Computed values

1. Li2IrSi3 [P63/mmc]: vdW-DF2 (remark: doubtful: it includes the strain energy of another functional's geometry) formation energy per atom -0.29 eV per atom